Computed values

## BiAlO3 (space group Pcca)
r²SCAN results
Fröhlich electron–LO-phonon coupling constant α for the conduction band: 2.14
E_b of the large electron polaron: 102.3 meV
electron large-polaron effective mass: 0.592 m0
Fröhlich α_h: 3.79
Fröhlich polaron binding energy for holes: 185.6 meV
effective mass of the large hole polaron: 2.911 m0

## rock-salt SrO
r²SCAN results
Fröhlich electron–LO-phonon coupling constant α for the conduction band: 2.56
E_b of the large electron polaron: 154.3 meV
electron large-polaron effective mass: 0.909 m0
Fröhlich α_h: 4.31
Fröhlich polaron binding energy for holes: 267.7 meV
effective mass of the large hole polaron: 4.932 m0